compound, case, method, remark, "product-complex free energy at 25 °C, referenced to the free reactants [kJ mol⁻¹]"
"aqueous YCl2(H2O)-OY(OH)2(H2O) + HF2⁻ reaction (Y–O cleavage, Y2O3 cluster model)", "with 3 extra explicit water molecules and 1 M etchant, route where the new group first attaches to the metal", LC-ωPBE-D3(BJ)/SMD//B3LYP-D4, "this method missed its lab check; includes the metal's uptake of water; the metal may hold too few waters; forms with a further bridge, which can be much lower, were left out", -128.8
the aqueous cleavage of the Sc-O bond of Sc(OH)2(H2O)-OSi(OH)3 (a cluster model of a silicate of Sc) by F⁻, "3 further explicit waters, etchant at 1 mol/L, a path on which the metal first binds the new group", PBE0-D3(BJ)/SMD//B3LYP-D4, "this method missed its lab check; includes the metal's uptake of water; the metal may hold too few waters; forms with a further bridge, which can be much lower, were left out", -38.2
aqueous cleavage of the Si-H bond of SiH(NH2)2-H (a cluster model of hydrogen-rich nitride or polysilazane) by HF, "1 M etchant, 3 more waters treated explicitly, associative channel", r2SCAN-D4/SMD//B3LYP-D4, this method missed its lab check, -163.0
HO2⁻-mediated oxidation of the Si-Si bond of SiF3-SiF3 (cluster model for Si) in water, "explicit solvation by 3 extra waters, 1 molar etchant, oxidation in more than one elementary step", LC-ωPBE-D3(BJ)/SMD//B3LYP-D4, this method missed its lab check, -667.6
hydrolytic cleavage of the silicon–germanium bond of the SiGe model compound Si(GeH3)(OH)2-GeH3 by H2O in an aqueous medium, "neat H₂O, associative path, 2 added explicit H₂O", ωB97M-V/SMD//B3LYP-D4, this method missed its lab check, -80.9
"aqueous Ti(OH)3-OTi(OH)3 + H3PO4 reaction (Ti–O cleavage, TiO2 cluster model)", "no additional explicit H2O molecules, 1 mol/L etchant, path in which the incoming group first binds to the metal", LC-ωPBE-D3(BJ)/SMD//B3LYP-D4, "this method missed its lab check; includes the metal's uptake of water; the metal may hold too few waters; forms with a further bridge, which can be much lower, were left out", -10.4
aqueous cleavage of the Sn-O bond of Sn(CH3)(OH)2-OSn(OH)2CH3 (a cluster model of a tin-oxo resist) by H2O2 (keeping its O-O bond), "with 3 extra explicit water molecules and 1 M etchant, route where the new group first attaches to the metal", ωB97M-V/SMD//B3LYP-D4, "this method missed its lab check; includes the metal's uptake of water; the metal may hold too few waters; forms with a further bridge, which can be much lower, were left out", -3.3
"SiH(OH)2-NHSiH3 + NH4⁺/HF2⁻ reaction in water (Si–N cleavage, silicon nitride cluster model)", "1 M pre-complexed etchant, +3 explicit H2O, associative route", ωB97M-V/C-PCM//B3LYP-D4, this method missed its lab check, -24.2
the aqueous cleavage of the Sn-O bond of SnF3-OSi(OH)3 (a cluster model of a silicate of Sn) by H2O2 (keeping its O-O bond), "3 further explicit waters, etchant at 1 mol/L, a path on which the metal first binds the new group", ωB97M-V/C-PCM//B3LYP-D4, "this method missed its lab check; includes the metal's uptake of water; the metal may hold too few waters; forms with a further bridge, which can be much lower, were left out", -96.8
"aqueous Al(OH)2(H2O)-NHAl(OH)2(H2O) + HF2⁻ reaction (Al–N cleavage, AlN cluster model)", "with 3 extra explicit water molecules and 1 M etchant, route where the new group first attaches to the metal", DLPNO-CCSD(T)/CBS//B3LYP-D4 plus ωB97M-V/SMD solvation, "this method missed its lab check; includes the metal's uptake of water; the metal may hold too few waters; forms with a further bridge, which can be much lower, were left out", -126.6
the aqueous oxidation of the Si-P bond of Si(OH)3-PH2 (a cluster model of phosphorus-doped silicon) by HO2⁻, "3 further explicit waters, etchant at 1 mol/L, multistep oxidation", ωB97M-V/C-PCM//B3LYP-D4, this method missed its lab check, -435.2
NH3-mediated Si–Ge bond hydrolysis in SiH2(OH)–GeH3 (SiGe cluster model) in water, "1 M etchant, 3 more waters treated explicitly, associative channel", LC-ωPBE-D3(BJ)/SMD//B3LYP-D4, this method missed its lab check, -57.0
the aqueous cleavage of the Si-N bond of SiF3-N(SiH3)2 (a cluster model of silicon nitride) by H2O2 (keeping its O-O bond), "3 further explicit waters, etchant at 1 mol/L, associative path", LC-ωPBE-D3(BJ)/SMD//B3LYP-D4, this method missed its lab check, 1.4
Si–N bond cleavage by H3PO4 together with H3O⁺ in the silicon nitride cluster model Si(NHSiH3)3-NH2 in aqueous solution, "1 M pre-complexed etchant, +3 explicit H2O, associative route", ωB97M-V/C-PCM//B3LYP-D4, this method missed its lab check, -85.2
"aqueous Si(OSiH3)2(OH)-OSiH3 + H3PO4 + H3O⁺ reaction (Si–O cleavage, SiO2 cluster model)", "1 M pre-complexed etchant, +3 explicit H2O, associative route", ωB97M-V/SMD//B3LYP-D4, this method missed its lab check, 41.2
"aqueous In(OH)2(H2O)-AsH2 + HF reaction (In–As cleavage, InAs cluster model)", "1 more explicit water molecule(s), etchant 1 M, mechanism in which the metal first takes up the new group", LC-ωPBE-D3(BJ)/SMD//B3LYP-D4, this method missed its lab check; includes the metal's uptake of water; the metal may hold too few waters, 17.4
"HF etching step on SiF2-O in the SiF2O(SiH2O)4 ring model of SiO2, cleaving its Si-O bond in water", "1 M etchant, 3 more waters treated explicitly, associative channel", r2SCAN-D4/SMD//B3LYP-D4, this method missed its lab check, 25.7
HF-assisted H2O2 oxidation of the Si-Si bond of the Si model cluster Si(SiH3)3-SiH3 in aqueous solution, "+3 explicit H2O, [preassociated etchant] = 1 M, stepwise oxidation", PBE0-D3(BJ)/SMD//B3LYP-D4, this method missed its lab check, -423.2
hydrolytic cleavage of the silicon–germanium bond of the SiGe model compound Si(OH)2F-GeH3 by H2O in an aqueous medium, "neat H₂O, associative path, 3 added explicit H₂O", ωB97M-V/C-PCM//B3LYP-D4, this method missed its lab check, -84.8
the aqueous cleavage of the Si-B bond of SiF3-BH3⁻ (a cluster model of boron-doped silicon) by HF2⁻, "3 further explicit waters, etchant at 1 mol/L, associative path", r2SCAN-D4/SMD//B3LYP-D4, this method missed its lab check; continuum solvation is poor at so high a charge, -97.1
the aqueous cleavage of the Si-Si bond of Si(OH)3-Si(OH)3 (a cluster model of silicon) by OH⁻, "3 further explicit waters, etchant at 1 mol/L, associative path", ωB97M-V/SMD//B3LYP-D4, this method missed its lab check, -161.2
cleavage of the Si–Si bond in the Si cluster model SiH2(OH)-SiH3 by aqueous NH2O⁻, "1 M etchant, 3 more waters treated explicitly, associative channel", PBE0-D3(BJ)/SMD//B3LYP-D4, this method missed its lab check, -86.9
"Si(OH)2F-NHSiH3 + NH4⁺/HF2⁻ reaction in water (Si–N cleavage, silicon nitride cluster model)", "1 M pre-complexed etchant, +3 explicit H2O, associative route", LC-ωPBE-D3(BJ)/SMD//B3LYP-D4, this method missed its lab check, -28.9
the aqueous cleavage of the Si-P bond of SiH2(OH)-PH2 (a cluster model of phosphorus-doped silicon) by water (helped by NH3), "3 further explicit waters, etchant at 1 mol/L, associative path", PBE0-D3(BJ)/SMD//B3LYP-D4, this method missed its lab check, -50.4
"aqueous SiH2(GeH3)-GeH3 + OH⁻ reaction (Si–Ge cleavage, SiGe cluster model)", "1 extra explicit H2O, 1 M etchant, associative mechanism", PBE0-D3(BJ)/SMD//B3LYP-D4, "this method missed its lab check; with so few waters the separated reactants lie too high, so the etchant seems too reactive", -53.3
hydrolytic cleavage of the silicon–oxygen bond of the SiO2 model compound Si(OSiH3)F2-OSiH3 by H2O in an aqueous medium, "neat H₂O, associative path, 2 added explicit H₂O", PBE0-D3(BJ)/SMD//B3LYP-D4, this method missed its lab check, 25.1
"aqueous SiF3-N(CH3)2 + H3PO4 reaction (Si–N cleavage, SiCN cluster model)", "1 M etchant, 3 more waters treated explicitly, associative channel", ωB97M-V/C-PCM//B3LYP-D4, this method missed its lab check, -102.0
aqueous-phase Si–N bond cleavage of Si(OSiH3)3–NHSiH3 (silicon oxynitride cluster) by HF2⁻ in the presence of NH4⁺, "1 M pre-complexed etchant, +3 explicit H2O, associative route", r2SCAN-D4/SMD//B3LYP-D4, this method missed its lab check, -29.0
the aqueous cleavage of the Si-O bond of Si(OH)3-OB(OH)2 (a cluster model of borosilicate glass) by HF with HCl, "3 further explicit waters, etchant at 1 mol/L, its parts already together, associative path", ωB97M-V/SMD//B3LYP-D4, this method missed its lab check, -5.0
H2O2-induced oxidation in water of the In–P linkage in an In(OH)2(H2O)–PH2 cluster representing InP, "1 extra explicit H2O, 1 M etchant, multistep oxidation", ωB97M-V/SMD//B3LYP-D4, this method missed its lab check; includes the metal's uptake of water; the metal may hold too few waters, -308.2
Si-O acid hydrolysis step in wet etching of Al silicate with aqueous H3O⁺ (cluster model Si(OH)3-OAl(OH)2(H2O)), "1 M etchant, 3 more waters treated explicitly, associative channel", ωB97M-V/C-PCM//B3LYP-D4, "this method missed its lab check; includes the metal's uptake of water; the metal may hold too few waters; forms with a further bridge, which can be much lower, were left out", -5.5
aqueous cleavage of the Si-N bond of SiCl(OH)2-NHSiH3 (a cluster model of nitride with leftover Cl) by water (helped by NH3), "1 M etchant, 3 more waters treated explicitly, associative channel", ωB97M-V/SMD//B3LYP-D4, this method missed its lab check, -21.5